Calculated properties

At the r2SCAN meta-GGA level, a Ga atom (bonded to 4 O; 3.26 Å from the defect) at an O vacancy (charge +2; the missing O was bonded to 2 In, 1 Ga and 1 Zn; nearest metals Zn at 2.0 Å, In at 2.4 Å, Ga at 2.6 Å, In at 2.8 Å and Zn at 3.2 Å) in amorphous InGaZnO4 (cooled at 3 K/ps) (remark: such values missed their lab check; a learned potential made the glass) shows a quadrupole coupling C_Q of ⁷¹Ga of 9.3 MHz and a field-gradient asymmetry η of 0.46.